Computed values

r²SCAN gives Pb₈SeS₅Te₂ (Fmm2, #42) (remark: doubtful) a mean electron mass of 0.21 m_e.
vdW-DF-C09 gives CaOCl (C2/m, #12) (remark: doubtful) a mean electron mass of 1.33 m_e.
r²SCAN predicts that Sr6ZrO8 (Fm-3m) has a mean electron mass of 0.53 m_e.
HSE predicts that TiSnO₄ (I4₁md, #109) has a mean electron mass of 0.96 m_e.
vdW-DF2 gives Ti₄FeRu₃Al₈ (P4̄3m, #215) (remark: doubtful: the gap is so narrow that the bands may be inverted) a mean electron mass of 0.42 m_e.
r²SCAN gives Li₂PbS₂Se (Cmc2₁, #36) a mean electron mass of 0.79 m_e.
r²SCAN gives Lu₆In₂S₇O₅ (P1, #1) a mean electron mass of 0.57 m_e.
r2SCAN+D3(BJ) gives CdZn₃O₄ (I4̄2m, #121) a mean electron mass of 0.13 m_e.
GGA-PBEsol predicts that KMnCl₃ (P4/mbm, #127) (remark: not the ground state; doubtful) has a mean electron mass of 1.25 m_e.
r²SCAN gives B₈As₃P₅ (Cm, #8) a mean electron mass of 0.30 m_e.
BLYP gives Ca2WO5 (C2) a mean electron mass of 3.34 m_e.
r²SCAN gives BaTa₂Se₃S₃ (Cm, #8) a mean electron mass of 0.99 m_e.
LDA predicts that HfZr₃S₈ (P2/m, #10) (remark: doubtful) has a mean electron mass of 0.60 m_e.
r²SCAN predicts that AlIn₂Ga₃PAs₅ (R3, #146) has a mean electron mass of 0.07 m_e.
r2SCAN+D3(BJ) predicts that Ta3TeI7 (P63mc) has a mean electron mass of 0.96 m_e.
r2SCAN+D3(BJ) gives InGeTe₃ (R3̄, #148) a mean electron mass of 0.11 m_e.